First-principles data

Ba4SiAs4 (P-43n) / r2SCAN+rVV10 / bulk modulus B 42 GPa
ordered CuAlTe₁.₅S₀.₅ (C2) / r2SCAN+rVV10 / mean refractive index change per unit pressure 0.31 10⁻³ per GPa / maximum stress-optic coefficient 36.65 per TPa / maximum acousto-optic figure of merit M_2 for longitudinal waves 10.66 10⁻¹⁵ s³/kg / largest Brillouin scattering figure of merit n⁷p²/ρv 198 10⁻⁹ m² s/kg
MgZr₂O₅ (Cmcm), (100) face / r2SCAN meta-GGA / surface energy per unit area 1.04 J/m2
CsCl-type ZrRu, start: PBEsol / G₀W₀@PBEsol / τ_e at 2 eV (G₀W₀, PBEsol starting point) 7.3 fs / electron IMFP at 2 eV from PBEsol-based G0W0 3.2 nm / τ_h at 2 eV (G₀W₀, PBEsol starting point) 15.4 fs / hole λ_inel (2 eV, G₀W₀ on PBEsol) 5.9 nm / electron IMFP at 5 eV from PBEsol-based G0W0 0.8 nm